First-principles data

According to PBEsol with spin–orbit coupling + Landauer transport, Mo at the Σ3 (112)[1-10] symmetric tilt grain boundary (coherent twin) in bcc W (substituting for W, 1.36 solute atoms per nm²) (remark: the same calculation in r2SCAN missed its lab check on pure metals' clean boundaries; may not be converged) has a ΔRA relative to the clean boundary of -0.020 fΩ m², an area-normalized resistance of 1.17 fΩ m², an average electron reflection coefficient of 47.8 % and a Landauer conductance per unit area of 0.4084 ×10¹⁵ S/m².